{"formula": "amorphous GeS2", "case": "one CH4 molecule", "xc": "transition-state theory on PBE0-D3(BJ) on r²SCAN+rVV10 geometries", "remark": "not checked against measurements; a learned potential made the glass; uncertain by an order of magnitude or more; a real film may be far more permeable; in some cells the top is approximate, as no saddle converged, or what the saddle joins is unconfirmed, or the barrier is only a lower bound for its path, or one of the path's saddles is unconfirmed, so the barrier may be too low", "dilute-gas permeability at 25 °C (log10 of the value in mol/(m s Pa), median of 5 cells)": -22.0, "dilute-gas permeability at 200 °C (log10 of the value in mol/(m s Pa), median of 5 cells)": -19.3, "dilute-gas permeability at 400 °C (log10 of the value in mol/(m s Pa), median of 5 cells)": -17.9}
{"formula": "ligand exchange between Ti(CH₃)Cl₃ and SiH₃N(CH₃)₂ to give Ti(N(CH₃)₂)(CH₃)Cl₂ and SiH₃Cl in the gas phase", "xc": "transition-state theory with Eckart tunneling on PW6B95-D3(BJ)//ωB97X-D3(BJ)", "remark": "not checked against measurements", "decadic logarithm of the reaction rate constant in cm³ per molecule per second at 100 °C in the high-pressure limit": -20.6, "decadic logarithm of the reaction rate constant in cm³ per molecule per second at 200 °C in the high-pressure limit": -19.6, "decadic logarithm of the reaction rate constant in cm³ per molecule per second at 300 °C in the high-pressure limit": -19.0, "decadic logarithm of the reaction rate constant in cm³ per molecule per second at 400 °C in the high-pressure limit": -18.5}
{"formula": "amorphous Ga-Zn oxide (Ga:Zn = 2:1)", "case": "O atom (bonded to 2 Ga at 1.80 to 1.81 Å), defect-free, quenched sample 3", "xc": "LAK on r²SCAN geometries", "remark": "such values missed their lab check; a learned potential made the glass", "C_Q(¹⁷O) [MHz]": -6.15}
{"formula": "zinc-blende Si₀.₅Ge₀.₅", "sg": "F4̄3m, #216", "case": "Ag atom occupying a Si lattice site, an ordered alloy, charge -1, spin 1, about C3v symmetry, nucleus: Ge with 3 Si at 2.36 to 2.39 Å and 1 Ag at 2.50 Å, 2.5 Å from the atom with the most spin, mean of 3 alike", "xc": "DD-PBE0 on HSE06 geometries", "remark": "the ground state is unsure", "atomic spin population (Voronoi partitioning) [electrons]": 0.236}
{"formula": "chlorinated monoclinic HfO2(-111), with 9.2 Cl per nm²", "case": "reaction Hf(CNCH3)2* + 4 Cl* → Hf vacancy + HfCl4(CNCH3)2(g) at a top Hf atom (originally bonded to 4 O and 3 Cl), 1.31 nm² cell", "xc": "rev-vdW-DF2//r²SCAN+rVV10", "remark": "not checked against measurements; a state may be metastable; includes the strain of a crowded layer; may include a rearrangement of the surface", "energy required for desorption of the etch product [eV]": 1.76}
{"formula": "4H-SiC", "case": "pair made of a Mg atom occupying a Si lattice site and a vanadium atom occupying a Si lattice site, 4H polytype, charge 0, spin 1/2, on the hexagonal site of Si and the quasi-cubic site of Si, about C1 symmetry, nucleus: Si with 4 C at 1.86 to 1.89 Å, 1.86 Å from the atom with the most spin", "xc": "hybrid DFT (HSE06)", "atomic spin population (Voronoi partitioning) [electrons]": 0.002, "site-projected net spin of s character (PAW sphere) [electrons]": -0.003, "atomic p spin population ρ_p (PAW sphere) [electrons]": -0.007, "d-orbital spin population in the atom's PAW sphere [electrons]": 0.009}
{"formula": "c-BN:Mg (F-43m) with Mg_B on 3.12% of B sites, 2.7×10²¹ cm⁻³", "case": "periodic charge-neutral doping, pristine r2SCAN lattice constants, SOC not included", "xc": "HSE06 on r²SCAN geometries", "remark": "not checked against measurements; its carriers are neither clearly free nor bound; the valence band edge is ill-defined", "calculated mean energy of the in-gap dopant band (minority spin, VBM = 0) [eV]": 0.33, "calculated lowest energy of the in-gap impurity band in the minority-spin channel with respect to the valence band edge [eV]": 0.24, "calculated in-gap IB maximum, E_max − E_v (minority spin) [eV]": 0.52, "band filling of the minority-spin impurity states in the gap [%]": 52, "projection of the spin-down (minority) in-gap impurity band onto the Mg atom [%]": 5, "fraction of the minority-spin in-gap impurity band localized on the nearest neighbors of Mg [%]": 42}
{"formula": "fluorinated rutile SnO2(110), with 9.3 F per nm²", "case": "reaction Sn(CH3)3* + F* → Sn vacancy + SnF(CH3)3(g) at a top Sn atom (originally bonded to 5 O and 1 F), 1.29 nm² cell", "xc": "RPBE//r²SCAN+rVV10", "remark": "not checked against measurements; a state may be metastable; sensitive to the slab's thickness", "energy required for desorption of the etch product [eV]": 0.97}
{"formula": "hydroxylated hexagonal La2O3(0001), with 10.0 OH per nm²", "case": "surface O atom (bonded to 2 La, and to C of the adsorbate; accepting an H bond from O; level with the adsorbate-free surface's top heavy atom) beside intact adsorbed hexafluoroacetylacetone (enol), coverage 0.83 per nm²", "xc": "r²SCAN ΔSCF on r²SCAN+rVV10 geometries", "remark": "its lab check passed, but had no case like this; one of several forms of this termination; the surface is metastable, as it has a lower form; a bond of the surface opens; a little less sure, as it converged slowly", "BE(O 1s) relative to E_vac of the surface prior to adsorption (single-line experimental calibration) [eV]": 534.54}
{"formula": "the second transition state in the aqueous cleavage of the Si-O bond of Si(OH)3-OGe(OH)3 (a cluster model of SiGe's oxide) by F⁻ with NH4⁺", "case": "3 further explicit waters, etchant at 1 mol/L, its parts already together, associative path; at this point: Si-O breaks", "xc": "ωB97M-V/SMD//B3LYP-D4", "Si(central)–O(leaving) Wiberg index": 0.21, "central Si atomic charge (IAO) [e]": 1.94, "IAO partial charge of the leaving oxygen atom [e]": -0.97}
{"formula": "alpha-quartz GeO2", "sg": "P3121", "case": "C on O's site next to a vacancy of O, in the lowest form on its migration path", "xc": "DFT (r2SCAN)", "remark": "a rival form or path lies close; the supercell may bias an open shell's anisotropy; not checked against measurements", "lowest eigenvalue of the elastic dipole tensor in charge state 0 (positive for lattice expansion) [eV]": -4.5, "middle principal value of the elastic dipole tensor P_ij at q = 0 (positive = expands the crystal) [eV]": -0.3, "largest principal value of the elastic dipole tensor in charge state 0 (positive for lattice expansion) [eV]": 3.2}
{"formula": "α-AlF3", "sg": "R-3c", "case": "Pb on Al's site", "xc": "DD-RSH-CAM", "remark": "this method missed its lab check", "max. stable charge state q [e]": 1, "lower end of the stable charge-state range [e]": -1}
{"formula": "wurtzite GaN", "sg": "P6₃mc, #186", "case": "pair made of a Ca atom occupying a Ga lattice site and a vacancy on the N sublattice, ground-state configuration in each charge state", "xc": "DD-r²SCAN", "remark": "not checked against measurements", "(+1/0) defect level above the top of the valence band [eV]": 1.09, "pressure coefficient of the (+1/0) transition level relative to the valence band maximum [meV/GPa]": -27, "d(E_C − E_T)/dp, +1/0 level [meV/GPa]": 64}
{"formula": "a-In–Ga–Zn–O with cation ratio In:Ga:Zn = 5:1:3", "case": "O atom (bonded to 3 In; 3.60 Å from the defect) at an O vacancy (charge 0; the missing O was bonded to 2 In, 1 Ga and 1 Zn; nearest metals In at 1.7 Å, In at 1.9 Å, Zn at 2.6 Å, Ga at 3.2 Å and Ga at 3.3 Å)", "xc": "DFT (r2SCAN)", "remark": "not checked against measurements; a learned potential made the glass; with the core hole its sign may differ", "initial-state O 1s core-level binding energy shift relative to the O average in the defect-free film [eV]": -0.35, "O 1s BE shift (initial state only, same atom, defective minus pristine) [eV]": -0.25}
{"formula": "elementary step Si₂H₆_ad → 2 SiH₃_ad on Mo(110) with a Br precoverage of 3.6 × 10¹⁴ atoms/cm²", "case": "periodic surface cell of 1.12 square nanometres", "xc": "optB88-vdW//rev-vdW-DF2", "remark": "the same calculation in rev-vdW-DF2 missed its lab check on clean surfaces' barriers; an adsorbate has partly split; it may split as it lands; the barrier may be far too high, as the path may not begin at the reactant's lowest pose; only an estimate, as no saddle converged", "activation energy from the adsorbed reactant [eV]": 0.38}
{"formula": "amorphous Ga-Zn mixed oxide with a molar Ga-to-Zn ratio of 1:1", "case": "Ga atom (bonded to 5 O; to 4 O without the defect; 2.37 Å from the defect) at interstitial H (charge -1; as a hydroxyl; nearest metals Zn at 2.4 Å, Ga at 2.4 Å, Zn at 2.4 Å, Zn at 2.6 Å and Ga at 3.2 Å)", "xc": "DFT (r2SCAN)", "remark": "not checked against measurements; a learned potential made the glass; metals trap two of the electrons; includes a lasting rearrangement of the glass; without the cell's charged background, about 0.2 eV higher per unit of positive charge; with the core hole its sign may differ", "initial-state Ga 1s core-level binding energy shift relative to the Ga average in the defect-free film [eV]": 0.12, "Ga 1s BE shift (initial state only, same atom, defective minus pristine) [eV]": -0.07}
{"formula": "amorphous In-Ga-Zn oxide (In:Ga:Zn = 4:1:1)", "case": "O atom (bonded to 1 In, 1 Ga and 2 Zn; 3.78 Å from the defect) at interstitial H (charge -1; as H on metal; nearest metals Ga at 1.6 Å, Zn at 1.8 Å, In at 2.5 Å, Zn at 2.7 Å and Ga at 3.1 Å)", "xc": "DFT (r2SCAN)", "remark": "not checked against measurements; a learned potential made the glass; usually not the lowest form at this charge; includes a lasting rearrangement of the glass; without the cell's charged background, about 0.2 eV higher per unit of positive charge; with the core hole its sign may differ", "initial-state O 1s core-level binding energy shift relative to the O average in the defect-free film [eV]": 0.31, "O 1s BE shift (initial state only, same atom, defective minus pristine) [eV]": 0.04}
{"formula": "zircon-type ZrSiO₄", "case": "vacancy-mediated S diffusion on the O sublattice, path: the lowest for long-range travel, charge +2", "xc": "DFT (PBEsol)", "remark": "not checked against measurements", "ΔP_min, lowest principal value of the transition-state elastic dipole tensor less the orientational average of the ground-state one (P > 0 for expansion) [eV]": -8.5, "middle principal value of the elastic dipole difference between the transition state and the orientational average of the ground state, positive for expansion [eV]": 11.6, "largest eigenvalue of ΔP_ij = P_ij(saddle) − ⟨P_ij(ground state)⟩ averaged over orientations (positive for lattice expansion) [eV]": 17.4}
{"formula": "attack of F⁻(aq) that cleaves the Ge–O linkage in GeF₃–OSi(OH)₃ (a molecular model of germanium silicate)", "case": "3 additional explicit water molecules, 1 M etchant, associative pathway, not the lowest path found", "xc": "r²SCAN-D4/SMD//B3LYP-D4", "remark": "this method missed its lab check; rough, as a constrained structure stands in for a saddle", "Gibbs energy of activation at 25 °C taken as the largest increase from the reactants or any preceding minimum [kJ/mol]": 37.9}
{"formula": "reaction Ir(MeCp)(chd)* → Ir(cyclo[C(CH2)CHCHCHCH])(chd)* + H* on Ir(111) precovered with 5.6 CO per nm²", "case": "1.61 nm² cell, chd: 1,3-cyclohexadiene", "xc": "harmonic transition-state theory on optB88-vdW//rev-vdW-DF2", "remark": "the same calculation in rev-vdW-DF2 missed its lab check on clean surfaces' barriers; any barrier to entering the layer is left out; may be too fast, as any rise to the separated fragments isn't counted", "log10(reaction probability per collision from the gas) at 300 °C, site blocking by the layer ignored": -1.2}
{"formula": "clean β-Mo₂N(001)", "case": "ordered monolayer of the thiol C12H26S (R-SH → RS* + ½ H2, R = dodecyl), 3.69 molecules/nm², 2 per cell", "xc": "optB88-vdW on rev-vdW-DF2 geometries", "remark": "this kind of calculation missed its lab check; r2SCAN+rVV10's magnetism here may be an artefact; such changes were mostly too negative; noisy by about 0.05 eV", "work function shift relative to the uncoated surface [eV]": -0.85}
{"formula": "the gas-phase dissociative ionization e⁻ + ZrCl4(OH2) → ZrCl3(OH2)⁺ + Cl + 2 e⁻", "xc": "CCSD(T)//ωB97X-D3(BJ)", "remark": "not checked against measurements", "thermodynamic energy threshold E_thr at 0 K [eV]": 11.17}
{"formula": "O₂* on Rh(211) with C5H5 preadsorbed at 1.7 nm⁻²", "case": "periodic surface cell of 1.78 square nanometres", "xc": "r²SCAN+rVV10//rev-vdW-DF2", "remark": "the same calculation in rev-vdW-DF2 missed its lab check on clean surfaces; it may split as it lands; the search may have missed a lower arrangement of the layer; the slab's lower magnetic state isn't used", "E_ads (negative if bound) [eV]": -2.33}
{"formula": "ordered AlSb₀.₁₂₅As₀.₈₇₅", "sg": "F4̄3m, #216", "case": "Ir atom occupying an Al lattice site, ordered alloy, 16e site, 3As+1Sb neighbours, mean bond 2.49 Å, Ir at -1.58 eV and Al at -0.53 eV relative to their elemental phases, under the growth that favours the defect most", "xc": "r²SCAN with HSE06 band edges", "remark": "not checked against measurements", "defect formation energy at mid-gap [eV]": 3.74}
{"formula": "added Ir atom in a-SiOCN (11% H)", "case": "charge state +3, E_F at midgap, averaged over the lowest-energy site of each cell", "xc": "r²SCAN+rVV10 on r²SCAN geometries", "remark": "not checked against measurements; the glass is a bond-switching model; charge or spin leaves the guest in some cells", "solution energy with bulk iridium as the reference state [eV]": 9.31, "solution energy relative to a free Ir atom [eV]": 1.74}
{"formula": "glassy TiO₂", "case": "one triplet O2 molecule, at one cell's bottleneck, in a ring of 6 Ti and 6 O atoms, centred 1.53 Å from the nearest atom of the undisturbed glass, closest contact O to O 2.27 Å", "xc": "rev-vdW-DF2 on r²SCAN+rVV10 geometries", "remark": "not checked against measurements; a learned potential made the glass; bonds of the glass change; the search can miss sites where the gas takes an electron or reacts; a lower path may be missing", "percolation barrier for permeation through the glass, measured from the free gas [eV]": 3.15, "migration energy E_m (deepest site to the peak of the lowest-barrier path across the glass) [eV]": 2.21}
{"formula": "W(110)-(2×1) with 0.5 ML of O in threefold hollow sites", "case": "F atom (in F5Mo; bonded to Mo; F-Mo 1.85 Å; one of 2 alike) of reacted MoF6 (split into F5Mo (on O and W) and F (on W)), θ = 0.88 nm⁻²", "xc": "RPBE ΔSCF on r²SCAN+rVV10 geometries", "remark": "its lab check passed, but had no case like this; other products may be lower", "F 1s binding energy (referenced to the Fermi level, calibrated to one measured line) [eV]": 683.76}
{"formula": "ceria (CeO₂)", "case": "Ca atom occupying a Ce lattice site, under the most favourable growth conditions for the dopant, Δμ_Ca = -5.31 eV and Δμ_Ce = -8.97 eV relative to the elemental phases", "xc": "r²SCAN with HSE06 band edges", "remark": "not checked against measurements", "charge-state +1 formation energy (E_F at the VB maximum) [eV]": 1.57, "charge-state 0 formation energy (E_F at the VB maximum) [eV]": 2.66, "charge-state -2 formation energy (E_F at the VB maximum) [eV]": 4.76, "defect formation energy at mid-gap [eV]": 1.13}
{"formula": "a single Fe adatom on monolayer MoSe2", "case": "unreacted with the surface", "xc": "r²SCAN+rVV10", "remark": "this method missed its lab check", "−E_ads, relative to the free atom (positive for stable adsorption) [eV]": 1.66}
{"formula": "CoSi₂", "sg": "Fm3̄m, #225", "case": "Rh impurity, element-rich limits at μ_i = μ_i(pure element) or where a vacancy formation energy reaches zero, other compounds neglected", "xc": "optB86b-vdW on r²SCAN geometries", "remark": "the same calculation in r2SCAN missed its lab check; this route is in doubt", "equilibrium activation energy for diffusion by the Co vacancy mechanism, relative to its most stable site (Co-rich limit) [eV]": 5.08, "equilibrium activation energy Q for diffusion via Si vacancies in the Co-rich limit, measured from its lowest-energy site [eV]": 3.58, "equilibrium activation energy Q for diffusion via Co vacancies in the Si-rich limit, measured from its lowest-energy site [eV]": 3.04, "equilibrium activation energy for diffusion by the Si vacancy mechanism, relative to its most stable site (Si-rich limit) [eV]": 5.57}
{"formula": "WSe₂ multilayer of 6 layers stacked AbA CaC AbA BcB AbA BcB", "case": "stacking notation starts at the bottom, capitals mark anions", "xc": "rev-vdW-DF2", "remark": "not checked against measurements; sensitive to the choice of valence shells", "vertical distance between the adjacent surface atomic planes of layers 1 and 2, counted from the bottom [Å]": 3.184, "vertical distance between the adjacent surface atomic planes of layers 2 and 3, counted from the bottom [Å]": 3.185, "vertical distance between the adjacent surface atomic planes of layers 3 and 4, counted from the bottom [Å]": 3.184, "vertical distance between the adjacent surface atomic planes of layers 4 and 5, counted from the bottom [Å]": 3.184, "vertical distance between the adjacent surface atomic planes of layers 5 and 6, counted from the bottom [Å]": 3.185}
{"formula": "β-Si₃N₄(0001) slab terminated by 6.0 OH and 6.0 NH per square nanometer of surface", "case": "Si atom (bonded to 3 Cl and Si, and to O of the surface) of intact adsorbed Si2Cl6, θ = 0.67 nm⁻²", "xc": "r²SCAN ΔSCF on r²SCAN+rVV10 geometries", "remark": "not checked against measurements; the surface is metastable, as it has a lower form; partly dissociated, with a bond stretched by over 18%; a bond of the surface opens", "Si 2p3/2 XPS chemical shift referenced to the Si atom bonded to Si and 3 Cl in the free Si₂Cl₆ molecule [eV]": -0.99, "initial-state Si 2p3/2 binding energy shift with respect to Si bound to 3 Cl and another Si in gaseous Si₂Cl₆ [eV]": -0.04, "relaxation contribution to the Si 2p3/2 chemical shift, referenced to silicon bonded to 3 Cl and one Si in the free Si₂Cl₆ molecule [eV]": -0.95}